Computed values

Formula & System & Theory & Remark & 0 K thermochemical limit for the reaction [eV] \\
\hline
gas-phase dissociative electron attachment e⁻ + FeCpH → FeH⁻ + Cp & - & ωB97M-V//ωB97X-D3(BJ) & not checked against measurements & 2.86 \\
production of SiCl₃⁻ plus SiCl₃CH₂ by dissociative attachment of a free electron to vapor-phase CH₂(SiCl₃)₂ & parent molecule: bis(trichlorosilyl)methane & r2SCAN-D4//ωB97X-D3(BJ) & not checked against measurements & 0.90 \\
gas-phase dissociative ionization e⁻ + GaCl(OEt) → Ga(OEt) + Cl⁺ + 2 e⁻ & - & PBE0-D3(BJ)//ωB97X-D3(BJ) & not checked against measurements & 15.22 \\
gas-phase ion-pair formation e⁻ + SiMe(NH2)3 → Si(NH2)3⁺ + CH3⁻ + e⁻ & - & PBE0-D3(BJ)//ωB97X-D3(BJ) & not checked against measurements & 9.35 \\